Simulation summary

Formula	Symmetry	Case	Method	Remark	Result
clean Ta(110) single-crystal surface	-	ordered monolayer of the phosphonic acid C6H2F5O3P (R-PO(OH)2 → RPO3H* + ½ H2, R = pentafluorophenyl)	BEEF-vdW on rev-vdW-DF2 geometries	this kind of calculation missed its lab check	coverage Γ of lowest E per molecule (tested at 3.26, 3.72 and 4.35) 3.26 molecules/nm²
Cl_O defect in a-In-Ga-Zn-O with a cation ratio of In:Ga:Zn = 2:1:2	-	at an O site originally bonded to Ga at 1.82 Å, In at 2.17 Å, In at 2.27 Å, In at 2.31 Å	HSE06 (relaxed in HSE06)	a learned potential made the glass; not checked against measurements; one site in one model	ΔE_rxn of O vacancy filling (½Cl2 reference, charge 0 → +1, EF = EC, negative when favored) -1.43 eV; ΔE_rxn of O vacancy filling (½Cl2 reference, charge +2 → +1, EF = EC, negative when favored) -1.50 eV
CH3CH(CH2)CH3 adsorbed on Al/Cu-terminated θ-CuAl2(101)	-	-	r²SCAN+rVV10//rev-vdW-DF2	the same calculation in rev-vdW-DF2 missed its lab check	formation energy w.r.t. CH4(g) + H2(g) 2.20 eV
monoclinic HfO2	P21/c	F on O's site next to La on Hf's site, charge +1, spin 1/2, on the O site with 3 Hf at a mean 2.08 Å, about C1 symmetry, nucleus: Hf with 7 O at 2.02 to 2.46 Å, 2.04 Å from the atom with the most spin	HSE06	the isotropic part lacks core polarization	smallest-magnitude principal value of the ¹⁷⁷Hf hyperfine tensor -21.5 MHz; ¹⁷⁷Hf HFC principal value Aii (second largest in magnitude) -22.5 MHz; ¹⁷⁷Hf HFC principal value Aii (greatest in magnitude) -25.0 MHz
rutile GeO2 (P42/mnm) doped with W on 2.08% of the Ge sites (7.5×10²⁰ cm⁻³)	-	periodic array of neutral dopants, at the undoped r2SCAN lattice, site symmetry mmm, no spin-orbit coupling	TASK on r²SCAN geometries	not checked against measurements; another form is close in energy, and other methods may prefer it	mag. moment/dopant 2 μ_B; atom-resolved magnetic moment M(W) 1.65 μ_B; contribution of W's neighbours to the magnetic moment -0.08 μ_B
α-cristobalite SiO2(101) surface with 4.9 single silanols/nm²	-	etch step (*NH)SiF2(CH3) + HF(g) + H2O(g) → *NH2 + H2O(g) + SiF3(CH3)(g) (HF breaking the last Si-N back bond, with H2O as the proton's relay), 1.63 nm² cell	transition-state theory on r²SCAN+rVV10	this method missed its lab check on barriers; the products lie above the transition state	decadic logarithm of the barrier-crossing rate constant in s⁻¹ from the adsorbed state at 25 °C 2.0; decadic logarithm of the barrier-crossing rate constant in s⁻¹ from the adsorbed state at 250 °C 6.1; decadic logarithm of the barrier-crossing rate constant in s⁻¹ from the adsorbed state at 600 °C 8.2
zinc-blende GaP	F-43m	vacancy of Ga next to interstitial H, charge 0, spin 1, about C3v symmetry	HSE06	such values missed their lab check; not corrected for spin contamination	spin-spin contribution to the zero-field splitting D 707 MHz; magnitude of the spin-spin contribution to the fine-structure parameter E 0.00 MHz
polar orthorhombic (Pca21) Hf0.75Zr0.25O2 with Sr on 6.25% of the cation sites and compensating vacancies on 3.12% of the O sites	-	stress-free, one quasi-random Hf23Zr7Sr2O62 cell, uniform polarization reversal with oxygen crossing the cation planes, through Pbcm	LDA	the same calculation in r2SCAN+rVV10 missed its lab check; real films switch at far lower fields	intrinsic coercive field from max. dE/dP along the path, forward switching 18.4 MV/cm; intrinsic switching field from the maximum slope of the energy path, backward 18.5 MV/cm